- Ca5Ag2Sb (I4/mcm): r²SCAN+rVV10 bulk modulus 36 GPa
- KBa7Ni9Ru3Zn4GeAs15 (Pmm2): r²SCAN shear modulus 29 GPa, Young's modulus 76 GPa
- TiNb2Co2NiSi3 (P3m1), (11-20) surface, no spin: r²SCAN surface energy 2.8 J/m2
- BaLa3Ga4 (P21/m): r²SCAN+rVV10 bulk modulus 39 GPa
- Zr13Hg6N8 (R-3m): r²SCAN density 9.48 g/cm³, energy above competing phases 25 meV/atom, cohesive energy 5.52 eV/atom, states at Fermi level 0.43 per eV per atom
- Ni5O6 (Cm): r²SCAN+U+rVV10 density 6.47 g/cm³, energy above competing phases 78 meV/atom
- Gd2RhAg (P4/mmm): r²SCAN (remark: the magnetic order is undecided) largest atomic moment 7.11 μB, magnetisation 0.00 T, size of the spin polarisation at Fermi level 0.00 %, lead of parallel spins over the best other order 0.0 meV per magnetic atom
- BiInSn6Te8 (Fm-3m): r²SCAN+rVV10 volume 32 Å³/atom